Task: estimate the ωB97M-V//r2SCAN+rVV10 result for the reaction Sc(PMe3)2* + 3 F* → Sc vacancy + ScF3(PMe3)2(g) at a top Sc atom (originally bonded to 6 F) on sixfold-coordinated site on ScF₃(100) (A = 1.62 nm² per surface cell) (remark: not checked against measurements; a state may be metastable; includes a rearrangement of the surface; the vacancy's form may be peculiar to r2SCAN+rVV10).
Answer: etch product desorption energy 3.66 eV

Task: estimate the HISS result for an O vacancy with added NH near the interface of nitrided SiO2 on the polar faces of 4H-SiC (0.9 Å into the amorphous SiO₂ from interface 1, the Si face, (0001), of 4H-SiC against nitrided SiO₂) (remark: one site in one model; the passivant doesn't stay bonded at the defect; includes a wider rearrangement of the stack; its rebonding leaves an atom further out short of a bond; not checked against measurements).
Answer: binding energy (positive if bound) relative to a free NH radical, charge +2 before and after 7.93 eV, binding energy (positive if bound) relative to a free NH radical, charge +1 before and after 7.47 eV and binding energy (positive if bound) relative to a free NH radical (Fermi level at the VBM of 4H-SiC) 7.93 eV